[r²SCAN] Mg3CaO4 (Pmmm), neutral O vacancy defect (v_O) (site 2 of 3), 32-site supercell, all Δμ = 0 relative to the elemental phases: formation energy = 7.14 eV
[r²SCAN] HgCd2MgTe4 (P3m1), neutral Mg vacancy defect (v_Mg), 32-site supercell, all Δμ = 0 relative to the elemental phases: formation energy = 3.93 eV
[PBEsol] beta-ferrous sulphate, neutral Li interstitial defect (Li_i), 48-site supercell, all Δμ = 0 relative to the elemental phases: formation energy = -1.33 eV
[r²SCAN] Sn2La6Te3S (P-1), neutral La vacancy defect (v_La) (next to 3 Sn and 3 Te), 36-site supercell, all Δμ = 0 relative to the elemental phases: formation energy = 3.87 eV
[mBEEF] ordered Ga0.875Al0.125Sb (Pmm2), neutral Ga vacancy defect (v_Ga) (site 1 of 5), 32-site supercell, all Δμ = 0 relative to the elemental phases (remark: doubtful: it includes the strain energy of another functional's geometry): formation energy = 2.65 eV
[BEEF-vdW] AgMo5 (C2/m), neutral Ag on the Mo site (Ag_Mo) (site 3 of 3), Ag-rich environment, 36 atoms per supercell (remark: doubtful: it includes the strain energy of another functional's geometry): formation energy = 1.41 eV
[GAM] GaNi14Mo (P4/mmm), neutral H interstitial defect (H_i), 32-site supercell, all Δμ = 0 relative to the elemental phases (remark: doubtful: it includes the strain energy of another functional's geometry): formation energy = 0.03 eV
[SCAN+rVV10] AsP3 (R3), neutral H interstitial defect (H_i), As-rich environment, 36 atoms per supercell (remark: doubtful: it includes the strain energy of another functional's geometry): formation energy = 0.93 eV